DFT results

trigonal TaSn<sub>2</sub>Pt<sub>2</sub>Se<sub>10</sub> (space group P-3m1, #164), F<sub>i</sub><sup>0</sup>, 45-atom cell, μ<sub>i</sub> = μ<sub>i</sub>(pure element)
functional: BEEF-vdW
remark: doubtful: it includes the strain energy of another functional's geometry
defect formation energy: -2.35 eV

triclinic Sn<sub>4</sub>Sb<sub>2</sub>Te<sub>5</sub>Se<sub>3</sub> (space group P1, #1)
functional: DFT (PBEsol)
volume: 31.1 A^3/atom

trigonal BaRhSbO<sub>6</sub> (space group P312, #149), Pd<sub>Rh</sub>, 1 in every 6 substituted
functional: Hartree-Fock
remark: doubtful: the cells may be in different spin or electronic states, so their differences needn't come from the stated change
largest local spin magnetic moment μ<sub>spin</sub>: 1.561 Bohr magnetons

trigonal Ge<sub>15</sub>SbSi<sub>32</sub> (space group P3m1, #156)
functional: r2SCAN meta-GGA
lattice parameter a: 7.788 angstrom
lattice parameter c: 19.38 angstrom

cubic Y<sub>2</sub>IrNi (space group Fm-3m, #225)
functional: r2SCAN meta-GGA
lattice parameter a: 6.794 angstrom

orthorhombic KRbAsOF<sub>5</sub> (space group Imm2, #44)
functional: OFR2
effective mass of electrons: 0.82 m₀

rhombohedral CsScS<sub>2</sub> (space group R3m, #160), (11-20) surface plane, 17.2 Å slab
functional: r2SCAN meta-GGA
ionization energy: 3.97 eV

tetragonal Mg<sub>3</sub>Cd<sub>3</sub>Zn<sub>2</sub>S<sub>8</sub> (space group P-4, #81), V<sub>Zn</sub><sup>0</sup> (site 2 of 2), periodic cell with 32 atoms
functional: r2SCAN meta-GGA
remark: doubtful: the cell, or its vacuum, may be too small for this result
average displacement of first-nearest-neighbor atoms away from the defect site: 0.475 angstrom
maximum host-atom displacement Δr<sub>max</sub>: 0.480 angstrom

orthorhombic SnSiGe<sub>2</sub> (space group Imm2, #44), (1 1 0) surface plane, 7.8-Å-thick slab passivated with hydrogen
functional: DFT-LDA
ionization energy: 4.97 eV

orthorhombic MoIr<sub>2</sub> (space group Pnma, #62), (1 0 0) surface plane, 9.5 Å slab
functional: r2SCAN meta-GGA
γ<sub>surf</sub>: 3.14 J/m2

V5Ru2 (space group C2/m)
functional: r2SCAN+SOC
calculated E<sub>g</sub>: 0.00 eV

trigonal Mn<sub>2</sub>GeI<sub>6</sub> (space group P-31m, #162)
functional: r2SCAN+rVV10
remark: not the ground state
largest local spin magnetic moment μ<sub>spin</sub>: 4.630 Bohr magnetons

RbLiTe (space group P4/nmm), Cs substituting for Rb, 1 in 16
functional: MS1
remark: doubtful: it includes the strain energy of another functional's geometry
substitutional energy: 0.03 eV

tetragonal Sr<sub>2</sub>Au<sub>3</sub>AgGa<sub>4</sub> (space group P-4m2, #115)
functional: HSE06 hybrid DFT
mean density of states in a window of roughly ±0.4 eV centred on E<sub>F</sub>: 0.394 states/eV per atom

trigonal Ga<sub>8</sub>BiSe<sub>7</sub> (space group P-3m1, #164), intermediate pair configuration
functional: PET-OMat-S+D3(BJ) (machine-learned potential)
remark: doubtful: the cell, or its vacuum, may be too small for this result
pair interaction energy E<sub>int</sub> (negative values indicate attraction): -0.253 eV

triclinic SbAuF<sub>6</sub> (space group P-1, #2), O<sub>F</sub> (site 2 of 3), 1 in every 24 substituted
functional: DFT (PBEsol)
substitutional energy: 1.91 eV

tetragonal Sr<sub>2</sub>PdIn<sub>2</sub>Sn<sub>4</sub> (space group I4/mmm, #139)
functional: vdW-DF-C09
mean density of states in a window of roughly ±0.2 eV centred on E<sub>F</sub>: 0.522 states/eV per atom

MgSc4PtCu2 (space group R-3m)
functional: r2SCAN+SOC
mean density of states in a window of roughly ±0.4 eV centred on E<sub>F</sub>: 0.712 states/eV per atom

copper indium sulfide (CuInS<sub>2</sub>), thin (010)-oriented layer, ca. 8 Å thick, in the ordered crystal's own setting, outermost S sites occupied by O
functional: HISS
calculated E<sub>g</sub>: 1.95 eV

tetragonal Y<sub>2</sub>NbVO<sub>8</sub> (space group I-4m2, #119)
functional: PET-MAD-S 1.6 (machine-learned potential)
K<sub>0</sub>: 132 GPa

monoclinic V<sub>5</sub>Cu (space group C2/m, #12), Zn<sub>Cu</sub>, 1 in every 4 substituted
functional: r2SCAN meta-GGA
lattice parameter a: 4.287 angstrom
lattice constant b: 12.04 angstrom
lattice parameter c: 3.032 angstrom
average nearest-neighbor distance at the 14-coordinate dopant site: 2.762 angstrom
relative change in mean atomic volume: 0.634 %

monoclinic AuAlS<sub>2</sub> (space group C2/c, #15), (0 0 1) surface plane, 11.7 Å slab
functional: HSE06 hybrid DFT
calculated minimum direct band gap: 2.736 eV

rhombohedral potassium niobium oxide (KNbO<sub>3</sub>) (space group R-3, #148)
functional: rev-vdW-DF2
calculated minimum direct band gap: 3.972 eV

tetragonal MnPt<sub>7</sub> (space group I4/mmm, #139), O<sub>i</sub><sup>0</sup>, periodic cell with 32 atoms
functional: HSE03
mean density of states in a window of roughly ±0.4 eV centred on E<sub>F</sub>: 0.764 states/eV per atom
degree of spin polarisation around E<sub>F</sub>: -2.56 %
largest local spin magnetic moment μ<sub>spin</sub>: 4.393 Bohr magnetons